First-principles data

1. [Ce(C₅H₇NO₄)(H₂O)₅]+ (solvent: water), square antiprismatic, doublet, ligand bound by 1 amine N and 2 carboxyl O; ligand, in any protonation state: L-glutamate: ωB97M-V/SMD//B3LYP-D4 with no outer waters WBI(Ce–O_carboxyl) 0.46, WBI(Ce–N_amine) 0.32, WBI_min(Ce–OH2) 0.28, max Wiberg BO for Ce–aqua bonds 0.29
2. aqueous [Ce(C₅H₈NO₂)(H₂O)₇]²⁺ ion, tricapped trigonal prismatic, doublet, ligand bound by 1 amine N and 1 carboxyl O; ligand, in any protonation state: L-prolinate: ωB97M-V/SMD//B3LYP-D4 with no outer waters WBI(Ce–O_carboxyl) 0.43, WBI(Ce–N_amine) 0.33, WBI_min(Ce–OH2) 0.27, max Wiberg BO for Ce–aqua bonds 0.28